Computed values

Formula & Symmetry & Method & Result \\
\hline
InCs$_{6}$O$_{3}$ & No. 12 & r²SCAN+rVV10 & calculated density 2.92 g/cm3; energy relative to competing phases 71 meV per atom; E$_{coh}$ 2.66 eV per atom; density of states at the Fermi level 0.38 per eV per atom \\
WHfLi$_{2}$N$_{4}$ & No. 7 & DD-r²SCANH with spin-orbit coupling & calculated energy gap 3.13 eV \\